First-principles data

PBEsol on HSE06 geometries gives an O vacancy with added 2 H (charge -2; 0.1 Å into the amorphous SiO2 from the interface; nearest its centre are Si at 1.0 Å, H at 1.4 Å and H at 1.5 Å) in a stack of o-Hf$_{0.5}$Zr$_{0.5}$O$_{2}$(100)/a-SiO$_{2}$ heterostructure (remark: atoms' shifts narrowly missed their lab check; one small model of the interface; the alloy is an ordered stand-in) a change in initial-state Si 2p binding energy caused by the defect at one atom 1.0 Å from its centre of -1.49 eV, a change in initial-state O 1s binding energy caused by the defect at one atom 2.1 Å from its centre of -1.31 eV, a change in initial-state Hf 4f binding energy caused by the defect at one atom 2.1 Å from its centre of -0.73 eV, a change in initial-state O 1s binding energy caused by the defect at one atom 2.3 Å from its centre of -0.44 eV, a change in initial-state Zr 3d binding energy caused by the defect at one atom 2.4 Å from its centre of -1.57 eV and a change in initial-state O 1s binding energy caused by the defect at one atom 2.6 Å from its centre of -0.81 eV.
GGA-PBEsol gives the band of the Si-O stretch of OH bonded to Hf and Si (one mode per cell) at the reacting site before the step O-HfCl3* + H → O-HfCl2* + HCl (earlier: HfCl4 binds at O-H and loses Cl as HCl) on α-cristobalite SiO2(101) with 4.9 single silanols per nm² (1.6 nm² cell) (remark: not checked against measurements; less sure, as it couples to atoms that were held; rough, from few k-points) an IR intensity per cell summed over both in-plane directions of 500 km/mol.
RPBE on r2SCAN geometries predicts that Li migration by the vacancy mechanism in Mo2C (space group Pbcn) (on Mo's site, paired with a vacancy of Mo, axes a < c < b) (remark: not checked against measurements) has a vacancy–solute binding energy, positive for attraction of 0.32 eV.
HSE predicts that Al on Hf's site next to La on Zr's site in HfZrO4 (space group Pc) (polar orthorhombic phase, Hf and Zr in alternate (001) planes, charge -1, spin 1/2, about C1 symmetry, nucleus: Hf with 7 O at 2.02 to 2.35 Å, 3.65 Å from the atom with the most spin) (remark: this charge is never the stable one; the isotropic part lacks core polarization) has an isotropic hyperfine coupling constant of ¹⁷⁷Hf of -5.56 MHz and a ¹⁷⁷Hf dipolar HFC A$_{dip}$ (A∥ = A$_{iso}$ + 2A_dip) of 1.15 MHz.
harmonic transition-state theory on RPBE//rev-vdW-DF2 predicts that the reaction H2O2* → OOH* + H* on Ir(111) precovered with 2.5 Me-amd per nm² (1.61 nm² cell, Me-amd: N,N'-dimethylacetamidinate) (remark: an adsorbed state may be short-lived) has a log10 of the backward rate constant in site⁻¹ s⁻¹ at 300 °C and unit coverages of 9.4.
r2SCAN+rVV10 on r2SCAN geometries predicts that an extra Co atom in amorphous AlN (charge 0, mean over cells) (remark: not checked against measurements; a learned potential made the glass; a lower path may be missing) has a barrier for 10 Å migration out of its deepest site of 2.65 eV.
optB88-vdW on rev-vdW-DF2 geometries gives an ordered monolayer of the silanetriol C18H40O3Si (O-H* + R-Si(OH)3 → O-Si(OH)2R* + H2O, R = octadecyl) on Si(111), with one OH on each top Si atom (3.91 molecules per nm², 2 per cell) (remark: this kind of calculation missed its lab check; such changes were mostly too negative; the silanes aren't cross-linked) a work function shift relative to the uncoated surface, from the vacuum potential step in the absence of band bending of 0.17 eV.
harmonic transition-state theory on RPBE//rev-vdW-DF2 gives the decomposition of surface-bound CH$_{3}$CH(CH$_{3}$)OH to surface-bound CH$_{3}$CH(CH$_{2}$)OH and H on Mo(110) with 2.7 coadsorbed CH$_{2}$CHCH$_{2}$ per nm² (1.12 nm² cell) (remark: any barrier to entering the layer is left out; may be too fast, as any rise to the separated fragments isn't counted) a log10(reaction probability per collision from the gas) at 300 °C, site blocking by the layer ignored of -16.8.
HSE06 ΔSCF on r2SCAN+rVV10 geometries gives a Si atom (bonded to 2 H and 2 N) of intact adsorbed SiH2(NMe2)2 on amorphous HfO$_{2}$ with 6.7 OH groups/nm² (coverage 0.84 per nm²) (remark: its lab check passed, but had no case like this; one small patch, and a learned potential made the glass) a Si 2p3/2 BE (vs. E$_{vac}$ of the adsorbate-free surface, one-point calibration to experiment) of 105.93 eV.
r2SCAN with HSE06 band edges gives Hf on Dy's site in Dy2O3 (space group Ia-3) (on the 8a site with 6 O neighbours at a mean 2.28 Å, with the pure elements as reservoirs) (remark: a lower state may be missing; the guest's 4f shell is frozen; not checked against measurements) a formation energy (E$_{F}$ = E$_{g}$/2) of -0.81 eV.
HSE predicts that a platinum-for-zirconium substitution in monoclinic zirconium oxide (space group P2$_{1}$/c) (net spin 0 μB at charge 0 and 1 μB at charge -1) (remark: one charge is never the lowest (negative U); such values missed their lab check) has a reorganization energy in charge state 0, from the optimized geometry of charge state -1 of 1.50 eV, a Huang–Rhys factor on the q = 0 potential energy surface, starting from the q = -1 structure of 27, an effective phonon energy ħΩ in charge state 0, along the 0/-1 configuration coordinate of 51 meV, a reorganization energy in charge state -1, from the optimized geometry of charge state 0 of 1.39 eV, a Huang–Rhys factor on the q = -1 potential energy surface, starting from the q = 0 structure of 30 and an effective phonon energy ħΩ in charge state -1, along the 0/-1 configuration coordinate of 42 meV.
HSE06 on r2SCAN geometries predicts that a Ga atom (bonded to 5 O; to 4 O without the defect; 2.66 Å from the defect) at interstitial H (charge +1; as a hydroxyl; nearest metals Ga at 2.3 Å, In at 2.6 Å, In at 2.6 Å, Ga at 2.7 Å and Ga at 2.7 Å) in amorphous indium gallium oxide with an atomic In:Ga ratio of 1:2 (remark: such values missed their lab check; a learned potential made the glass) has a C_Q(⁷¹Ga) of 15.6 MHz.
r²SCAN predicts that a Ga atom (neighbours O at 1.85, 1.95, 1.97 and 2.22 Å; H at 1.57 Å; nearest metal Ga at 3.10 Å; 1.57 Å from the defect) at interstitial H (charge -1; as H on metal; nearest metals Ga at 1.6 Å, Zn at 2.4 Å, Ga at 2.8 Å, Zn at 2.9 Å and Ga at 3.0 Å) in amorphous In-Ga-Zn oxide (In:Ga:Zn = 1:4:1) (remark: such values missed their lab check; a learned potential made the glass; usually not the lowest form at this charge) has a C_Q(⁷¹Ga) of -26.5 MHz and an asymmetry parameter of the nuclear quadrupole interaction of 0.34.
r²SCAN predicts that an O atom (bonded to 4 In at 2.18 to 2.28 Å) (the lower in coupling of 2 such) in amorphous In$_{2}$O$_{3}$ (defect-free, quenched sample 5) (remark: such values missed their lab check; a learned potential made the glass; the sign means little, as η is near 1) has a ¹⁷O quadrupolar coupling constant C_Q of -2.28 MHz and an asymmetry parameter of the nuclear quadrupole interaction of 0.90.
B3LYP-D4/C-PCM gives the second transition state for Si–Ge bond breaking in SiGe wet etching by aqueous F⁻ (cluster model Si(GeH$_{3}$)(OH)$_{2}$-GeH$_{3}$) (no further explicit waters, etchant at 1 mol/L, associative path; at this point: Si-Ge breaks) a d(Si–Ge) for the bond to the leaving group of 2.996 Å and a magnitude of the imaginary frequency ν‡ of 80 cm^-1.
GGA-PBEsol gives interstitial He at the 60° dislocation with Burgers vector b = 1/2⟨110⟩ in Au (gold) (space group Fm-3m) (Burgers vector 1/2⟨110⟩, line along ⟨110⟩, glide plane (111), one defect per 8.7 Å of line) a He nearest-neighbour distance at the dislocation core of 2.19 Å, a Löwdin charge on He at the dislocation core of 0.03 e, a distance from the dislocation core center to the most stable site of 3.0 Å and a Voronoi excess volume of its most favourable core site before segregation of 2.9 %.
r2SCAN+rVV10 predicts that a Si₂Ge≡Ge• centre near the SiO$_{2}$/relaxed Si$_{0.25}$Ge$_{0.75}$(001) interface (1.4 Å into the Si0.25Ge0.75 from interface 1, total charge 0, reaction: Ge• + NH3 → Ge-NH2 + H) (remark: one path at one site in one model; the released atom ends up bonded, not free; an end point may not be fully relaxed; the path dips below its start; not checked against measurements) has a forward barrier height of 1.55 eV.
r2SCAN molecular dynamics predicts that a PKA on the O sublattice of InGaZnO$_{4}$ (indium gallium zinc oxide) (layered, Ga/Zn-ordered structure, axes b < a < c, bonded to 3 In and 1 Zn, 182-atom cell at 0 K, kicked along [-0.74 1 -0.52], 51° from pointing at a bonded neighbour, on a line that passes 0.7 Å from the Ga atom 3.8 Å ahead, one trajectory after a recoil of 17.2 eV) has a final PKA distance d$_{final}$ from its starting site of 2.5 Å.
HSE gives a manganese-for-gallium substitution next to a sulfur-for-nitrogen substitution in hexagonal gallium(III) nitride (in its lowest form at each charge) (remark: not checked against measurements) a minimum principal component of the elastic dipole tensor for q = 0 (positive = expansive) of 17.4 eV, a second-largest principal component of the elastic dipole tensor for charge state 0 (positive if the defect expands the lattice) of 20.0 eV and a maximum eigenvalue of the elastic dipole tensor P$_{ij}$ for q = 0 (positive = expansive) of 20.4 eV.
RPBE predicts that Mn on Ti's site next to a vacancy of Ti in α-Ti (space group P63/mmc) (in the lowest form on its migration path) (remark: a rival form or path lies close; the same calculation in PBEsol missed its lab check) has a defect relaxation volume of -10.3 Å^3.
RPBE ΔSCF on r2SCAN+rVV10 geometries predicts that a surface W atom (bonded to 2 O and 10 W, and to C of the adsorbate; 1.1 Å below the adsorbate-free surface's top heavy atom) beside the adsorbed product of the step ZnEt2 → ZnEt* + Et* on W(110), with half a layer of O in threefold hollows (2×1) (coverage 0.88 per nm²) (remark: its lab check passed, but had no case like this; the product may have lower forms) has a W 4f7/2 core-level binding energy (CLBE, Fermi-level reference, aligned to one measured peak) of 31.85 eV and a ΔBE(W 4f7/2) vs. the substrate peak of 0.46 eV.
r²SCAN predicts that iridium diffusion via vacancies in WC (tungsten monocarbide) (space group P-6m2) (on C's site, paired with a vacancy of C) has a Bader charge of Ir in the lowest-energy configuration of -0.83 e, an Ir magnetic moment in the lowest-energy configuration of 0 μ_B, a defect relaxation volume in the ground state of 12.6 Å^3, a closest Ir-W contact in the lowest-energy structure of 2.39 Å and a closest Ir-C contact in the lowest-energy structure of 2.41 Å.
HSE gives a Si atom (bonded to 3 O at 1.60 to 1.63 Å and 1 S at 2.12 Å; bonded to the added S; 3.2 Å into the amorphous SiO2 from the interface) at a Si dangling bond (backed by three O) with added S (charge 0; spin moment 1 μB; 2.9 Å into the amorphous SiO2 from the interface) in a stack of SiO$_{2}$/Si(001) (remark: one small model of the interface) a Si IAO charge (ground state) of 1.59 e.
r2SCAN+rVV10 gives the reaction Si-O + HBr → Si-Br + H-O of one molecule with one Si-O bond in amorphous SiOCN with 11% H (modelled as Si40O40N18C10H14) (at one 1.63 Å bond picked for a low transition state, with the attacked Si bonded to 4 O, and the leaving O to 2 Si at an angle of 144° to the bond, before the molecule comes) (remark: the glass is a bond-switching model) a Bader effective charge of the Si being attacked of 3.26 e and a net atomic charge of the leaving O from Bader analysis of -1.63 e.
ωB97X-D3(BJ) gives the gas-phase reaction Ti(NH$_{2}$)Br$_{3}$ + NH$_{3}$ → Ti(NH$_{2}$)$_{2}$Br$_{2}$ + HBr a length of the newly formed Ti–N bond in the first product of 1.85 Å, a Ti-N Mayer BO (bond formed, product 1) of 1.28, a Hirshfeld charge of Ti in the first product of 0.46 e, a distance between the newly bonded H and Br atoms in the second product of 1.42 Å and a Mayer bond order of the new H-Br bond in the second product of 0.99.
RPBE on rescaled r2SCAN geometries (VASP) predicts that Cu substituting for Sc at the (111) coherent twin boundary in Al$_{3}$Sc (scandium trialuminide) (space group Pm-3m) (a mirror twin) (remark: not checked against measurements; the reference site may not be converged) has a segregation energy at the site closest to the fault plane (negative = bound) of -0.117 eV and an E$_{seg}$ at the most stable site near the fault, negative for binding of -0.186 eV.
PBE0-D3(BJ) on r2SCAN+rVV10 geometries predicts that the reaction La-O + H2 → La-H + H-O of one molecule with one La-O bond in a-LaAlO$_{3}$ (at one 2.79 Å bond picked for a low transition state, with the attacked La bonded to 6 O, and the leaving O to 4 La at angles of 87°, 127° and 130° to the bond) (remark: the same calculation in r2SCAN+rVV10 missed its lab check on reaction energies; a learned potential made the glass; other bonds change too; the search is unsure in glasses with a metal; the attacked bond doesn't fully break) has a ΔE$_{r}$ with respect to the isolated gas molecule and the empty glass host (exothermic if < 0) of -0.19 eV.
HSE06-D3(BJ)//r2SCAN+rVV10 predicts that the reaction Cu* + Cl* + CH3COOH(g) → Cu(CH3COO)* + HCl(g) at a top Cu atom (originally bonded to 4 Cl) on CuCl$_{2}$(001) surface (1.67 nm² cell) (remark: not checked against measurements; a lower magnetic state may exist) has a ΔE$_{rxn}$ for the ligand-uptake step of 0.65 eV.
PBEsol on HSE06 geometries predicts that Si on Al's site next to a vacancy of Al in wurtzite AlN (space group P63mc) (charge +1, spin 3/2, about C1 symmetry, nucleus: Si with 4 N at 1.70 to 1.79 Å, part of the defect, 5.02 Å from the atom with the most spin) (remark: the ground state is unsure; the isotropic part lacks core polarization) has a ²⁹Si isotropic hyperfine coupling constant of 3.73 MHz and a silicon-29 dipolar hyperfine coupling constant (A∥ − A$_{iso}$)/2 of -0.19 MHz.
r²SCAN predicts that Br at a vacancy trap on the N sublattice of MoN (molybdenum mononitride) (space group Pnma) (Br next to 6 Mo and 8 N) has a Br vibrational energy ħω (lowest of three modes, frozen host lattice) of 34 meV, a Br vibrational energy ħω (middle of three modes, frozen host lattice) of 36 meV and a highest vibrational mode energy ħω of Br (host atoms fixed) of 37 meV.
HSE06+D3(BJ)//r2SCAN+rVV10 gives Co_6 cluster on the clean α-MoO$_{3}$(010) surface (lowest form found, unreacted with the surface) (remark: the same calculation in r2SCAN+rVV10 missed its lab check; an atom lies within the surface; includes the cost of raising sunken adatoms to the surface; the program warned about an electronic state; the flat form isn't level) a binding energy per atom relative to isolated adatoms (positive = bound) of -0.72 eV.
GGA-PBEsol predicts that wz-AlN:Zn,Ti with 16.7% Zn and 16.7% Ti as percentages of all cation sites ((0001) film at +3% biaxial strain, one quasi-random Al32Zn8Ti8N48 cell, lowest unconstrained path found for polarization reversal in 48 formula units) (remark: not checked against measurements) has an energy barrier for polarization reversal of 62.0 meV per formula unit.